First-principles data

crystal	space group	system	theory	remark	result
Rb$_{2}$AsSnH	P2$_{1}$/m, monoclinic	-	PET-MAD-S 1.6 (machine-learned potential)	-	shear modulus (Hill average) 10.33 GPa; Young's modulus (Hill average) 26.29 GPa; Poisson's ratio (Hill average) 0.273; longitudinal speed of sound in a polycrystal 2.934 km/s; transverse speed of sound in a polycrystal 1.641 km/s; elastic Debye temperature 171.9 K
HfWO$_{5}$	C2/m, monoclinic	Cm atomic arrangement with 86% mixed pairs	SevenNet-0 (machine-learned potential)	-	shear modulus (Hill average) 65.28 GPa; Young's modulus (Hill average) 175.5 GPa; highest zone-centre vibration of the computed cell 931.5 cm⁻¹; energy relative to the Pm order -85.66 meV/atom; Poisson's ratio (Hill average) 0.344; longitudinal speed of sound in a polycrystal 6.161 km/s
ordered Hf$_{2.5}$Ti$_{1.5}$Cr$_{3}$	Pm, monoclinic	-	PET-OMat-S (machine-learned potential)	-	shear modulus (Hill average) 40.10 GPa; Young's modulus (Hill average) 108.0 GPa; Poisson's ratio (Hill average) 0.347; longitudinal speed of sound in a polycrystal 4.188 km/s; transverse speed of sound in a polycrystal 2.027 km/s; elastic Debye temperature 267.1 K
Tl$_{4}$SiGeS$_{10}$	P1, triclinic	-	PET-OMat-S (machine-learned potential)	-	shear modulus (Hill average) 10.15 GPa; Young's modulus (Hill average) 25.04 GPa; Poisson's ratio (Hill average) 0.233; longitudinal speed of sound in a polycrystal 2.632 km/s; transverse speed of sound in a polycrystal 1.553 km/s; elastic Debye temperature 163.9 K
Sn9Si7	P3m1	-	SevenNet-l3i5 (machine-learned potential)	-	shear modulus (Hill average) 18.18 GPa; Young's modulus (Hill average) 48.74 GPa; elastic constant C11 75.38 GPa; elastic constant C12 37.53 GPa; elastic constant C13 35.99 GPa; elastic constant C33 88.59 GPa
Y$_{5}$Sc$_{3}$Sb$_{8}$	R$\bar{3}$m, rhombohedral	-	MACE-MPA-0 (machine-learned potential)	-	shear modulus (Hill average) 37.38 GPa; Young's modulus (Hill average) 93.06 GPa; elastic constant C11 108.1 GPa; elastic constant C12 31.50 GPa; elastic constant C13 42.96 GPa; elastic constant C33 95.79 GPa
Ti$_{4}$MnAu$_{3}$	P4/mmm, tetragonal	-	MACE-MPA-0 (machine-learned potential)	-	shear modulus (Hill average) 31.12 GPa; Young's modulus (Hill average) 86.29 GPa; elastic constant C11 174.0 GPa; elastic constant C12 81.06 GPa; elastic constant C13 122.1 GPa; elastic constant C33 142.7 GPa
NiAuSn	I4/mmm	-	MACE-MPA-0 (machine-learned potential)	-	shear modulus (Hill average) 19.87 GPa; Young's modulus (Hill average) 55.62 GPa; elastic constant C11 122.9 GPa; elastic constant C12 61.92 GPa; elastic constant C13 80.54 GPa; elastic constant C33 151.9 GPa
Zn$_{3}$P$_{2}$O$_{8}$	P$\bar{1}$, triclinic	-	DFT-PBEsol	-	shear modulus (Hill average) 37.34 GPa; Young's modulus (Hill average) 97.05 GPa; Poisson's ratio (Hill average) 0.300; longitudinal speed of sound in a polycrystal 5.452 km/s; transverse speed of sound in a polycrystal 2.916 km/s
LaHfBiO6	P312	-	MACE-MPA-0 (machine-learned potential)	-	shear modulus (Hill average) 45.82 GPa; Young's modulus (Hill average) 121.8 GPa; elastic constant C11 214.2 GPa; elastic constant C12 114.1 GPa; elastic constant C13 88.85 GPa; elastic constant C33 122.7 GPa
Re$_{3}$Pd$_{5}$	Cmmm, orthorhombic	-	MACE-MPA-0 (machine-learned potential)	-	shear modulus (Hill average) 106.2 GPa; Young's modulus (Hill average) 276.4 GPa; highest zone-centre vibration of the computed cell 203.8 cm⁻¹; Poisson's ratio (Hill average) 0.301; longitudinal speed of sound in a polycrystal 4.986 km/s; transverse speed of sound in a polycrystal 2.659 km/s
GaAl3P3Bi	R3m	-	DFT-PBEsol	-	shear modulus (Hill average) 37.22 GPa; Young's modulus (Hill average) 95.07 GPa; elastic constant C11 129.0 GPa; elastic constant C12 45.84 GPa; elastic constant C13 40.05 GPa
Cr$_{4}$Co$_{2}$CAs	P$\bar{3}$m1, trigonal	-	PET-OMat-S (machine-learned potential)	-	shear modulus (Hill average) 58.04 GPa; Young's modulus (Hill average) 158.4 GPa; elastic constant C11 257.8 GPa; elastic constant C12 177.0 GPa; elastic constant C13 130.2 GPa; elastic constant C33 369.9 GPa
MgInCl5	Immm	-	SevenNet-l3i5 (machine-learned potential)	-	shear modulus (Hill average) 12.38 GPa; Young's modulus (Hill average) 32.16 GPa; Poisson's ratio (Hill average) 0.299; longitudinal speed of sound in a polycrystal 4.038 km/s; transverse speed of sound in a polycrystal 2.162 km/s; elastic Debye temperature 235.8 K
Au$_{8}$Pb$_{2}$Sb	C2/m, monoclinic	-	PET-MAD-S 1.6 (machine-learned potential)	-	shear modulus (Hill average) 14.20 GPa; Young's modulus (Hill average) 40.47 GPa; Poisson's ratio (Hill average) 0.425; longitudinal speed of sound in a polycrystal 2.703 km/s; transverse speed of sound in a polycrystal 0.976 km/s; elastic Debye temperature 118.9 K
CaGd$_{3}$Cd$_{12}$	P$\bar{6}$m2, hexagonal	-	PET-OMat-S (machine-learned potential)	-	shear modulus (Hill average) 15.66 GPa; Young's modulus (Hill average) 42.30 GPa; elastic constant C11 61.73 GPa; elastic constant C12 42.15 GPa; elastic constant C13 31.65 GPa; elastic constant C33 94.63 GPa
Zr$_{2}$Ti$_{2}$Mo$_{3}$N$_{7}$	R3m, rhombohedral	-	PET-OMat-S (machine-learned potential)	-	shear modulus (Hill average) 104.2 GPa; Young's modulus (Hill average) 276.9 GPa; elastic constant C11 381.2 GPa; elastic constant C12 189.2 GPa; elastic constant C13 225.8 GPa; elastic constant C33 375.1 GPa
Ir$_{5}$Pd	P4/mmm, tetragonal	-	PET-OMat-S (machine-learned potential)	-	shear modulus (Hill average) 162.3 GPa; Young's modulus (Hill average) 411.0 GPa; elastic constant C11 549.3 GPa; elastic constant C12 143.2 GPa; elastic constant C13 204.9 GPa; elastic constant C33 437.1 GPa
Hf$_{2}$PtNiSi$_{2}$	R3m, rhombohedral	-	DFT-PBEsol	-	shear modulus (Hill average) 78.20 GPa; Young's modulus (Hill average) 203.3 GPa; elastic constant C11 273.5 GPa; elastic constant C12 121.4 GPa; elastic constant C13 111.4 GPa; elastic constant C33 290.0 GPa
Ga3PAs2	P-3m1	on the lattice of In3PAs2	GFN1-xTB (tight binding)	-	shear modulus (Hill average) 27.72 GPa; Young's modulus (Hill average) 73.17 GPa; elastic constant C11 103.8 GPa; elastic constant C12 50.18 GPa; elastic constant C13 49.54 GPa; elastic constant C33 103.3 GPa
In2BiSe	Imma	-	PET-OMat-S (machine-learned potential)	-	shear modulus (Hill average) 14.54 GPa; Young's modulus (Hill average) 39.41 GPa; highest zone-centre vibration of the computed cell 131.8 cm⁻¹; energy relative to the C2/m order 18.04 meV/atom; Poisson's ratio (Hill average) 0.355; longitudinal speed of sound in a polycrystal 2.953 km/s
Zn$_{2}$Si$_{2}$PSb$_{2}$As	P1, triclinic	P1 atomic arrangement with 50% mixed pairs	PET-MAD-S 1.6 (machine-learned potential)	-	shear modulus (Hill average) 37.99 GPa; Young's modulus (Hill average) 94.67 GPa; highest zone-centre vibration of the computed cell 423.0 cm⁻¹; energy relative to the C2 order -2.805 meV/atom; Poisson's ratio (Hill average) 0.246; longitudinal speed of sound in a polycrystal 4.896 km/s
rock-salt InN	Fm-3m	at 1 GPa	MACE-MPA-0 (machine-learned potential)	-	shear modulus (Hill average) 96.60 GPa; Young's modulus (Hill average) 245.3 GPa; elastic constant C11 286.1 GPa; elastic constant C12 123.3 GPa; elastic constant C44 108.3 GPa; Poisson's ratio (Hill average) 0.270
NiAgSn$_{8}$	C222, orthorhombic	-	PET-OMat-S (machine-learned potential)	-	shear modulus (Hill average) 12.30 GPa; Young's modulus (Hill average) 33.81 GPa; Poisson's ratio (Hill average) 0.374; longitudinal speed of sound in a polycrystal 2.875 km/s; transverse speed of sound in a polycrystal 1.291 km/s; elastic Debye temperature 148.1 K
TiSn3S7Se	R3m	-	PET-MAD-S 1.6 (machine-learned potential)	-	shear modulus (Hill average) 27.40 GPa; Young's modulus (Hill average) 68.66 GPa; elastic constant C11 83.31 GPa; elastic constant C12 28.05 GPa; elastic constant C13 24.18 GPa; elastic constant C33 97.95 GPa
Ni$_{3}$AgSn$_{3}$	Cm, monoclinic	-	PET-OMat-S (machine-learned potential)	-	shear modulus (Hill average) 30.44 GPa; Young's modulus (Hill average) 82.67 GPa; Poisson's ratio (Hill average) 0.358; longitudinal speed of sound in a polycrystal 3.995 km/s; transverse speed of sound in a polycrystal 1.880 km/s; elastic Debye temperature 242.0 K
SrNi$_{2}$Si$_{2}$	I4/mmm, tetragonal	-	SevenNet-0 (machine-learned potential)	-	shear modulus (Hill average) 30.34 GPa; Young's modulus (Hill average) 80.52 GPa; elastic constant C11 139.7 GPa; elastic constant C12 55.18 GPa; elastic constant C13 56.54 GPa; elastic constant C33 94.09 GPa
Mn3Al2Si	Cmmm	-	PET-OMat-S (machine-learned potential)	-	shear modulus (Hill average) 76.66 GPa; Young's modulus (Hill average) 193.2 GPa; Poisson's ratio (Hill average) 0.260; longitudinal speed of sound in a polycrystal 6.613 km/s; transverse speed of sound in a polycrystal 3.765 km/s; elastic Debye temperature 535.0 K
InSbTe$_{2}$	P4/mmm, tetragonal	-	DFT (r2SCAN)	doubtful: the k-mesh, or the interpolation on it, may be too coarse	shear modulus (Hill average) 16.88 GPa; Young's modulus (Hill average) 45.43 GPa; elastic constant C11 64.78 GPa; elastic constant C13 29.74 GPa; elastic constant C33 91.03 GPa
Mo$_{2}$CrMn	Fm$\bar{3}$m, cubic	-	DFT-PBEsol	doubtful	shear modulus (Hill average) 106.5 GPa; Poisson's ratio (Hill average) 0.333; longitudinal speed of sound in a polycrystal 6.694 km/s; transverse speed of sound in a polycrystal 3.351 km/s; elastic Debye temperature 475.0 K
KNa$_{2}$P	Pmmn, orthorhombic	-	PET-OMat-S (machine-learned potential)	-	shear modulus (Hill average) 9.78 GPa; Young's modulus (Hill average) 24.26 GPa; Poisson's ratio (Hill average) 0.241; longitudinal speed of sound in a polycrystal 4.133 km/s; transverse speed of sound in a polycrystal 2.416 km/s; elastic Debye temperature 260.4 K
MnRu$_{2}$Zn	R$\bar{3}$m, rhombohedral	-	MACE-MPA-0 (machine-learned potential)	-	shear modulus (Hill average) 87.93 GPa; Young's modulus (Hill average) 231.7 GPa; highest zone-centre vibration of the computed cell 242.5 cm⁻¹; Poisson's ratio (Hill average) 0.317; longitudinal speed of sound in a polycrystal 5.751 km/s; transverse speed of sound in a polycrystal 2.974 km/s